Simulation summary

Q: What does r²SCAN+U shifted to the HSE06 gap give for V9Sb7O32 [P-1]?
A: The linear absorption coefficient (direct transitions, 589 nm) is 7.8 per μm.

Q: What does r²SCAN shifted to the HSE06 gap give for V2Ag2O7 [#15]?
A: The linear absorption coefficient (direct transitions, 589 nm) is 42 per μm.

Task: estimate the r²SCAN+rVV10 shifted to the HSE06 gap result for PbTe [#194].
Answer: linear absorption coefficient (direct transitions, 589 nm) 34 per μm

Task: estimate the r²SCAN+rVV10 shifted to the HSE06 gap result for PdCs2Po2 [#71].
Answer: linear absorption coefficient (direct transitions, 589 nm) 39 per μm

Task: estimate the r²SCAN shifted to the HSE06 gap result for Ag3NaCs4F12 [#139].
Answer: linear absorption coefficient (direct transitions, 589 nm) 37 per μm

Task: estimate the r²SCAN shifted to the HSE06 gap result for Th3YO8 [#12].
Answer: linear absorption coefficient (direct transitions, 589 nm) 4.1 per μm

Task: estimate the r²SCAN+rVV10 shifted to the HSE06 gap result for Fr2CuCl5 [I4mm].
Answer: linear absorption coefficient (direct transitions, 589 nm) 13 per μm

Q: What does r²SCAN shifted to the HSE06 gap give for Cs2AgMgF6 [P4/mmm]?
A: The linear absorption coefficient (direct transitions, 589 nm) is 35 per μm.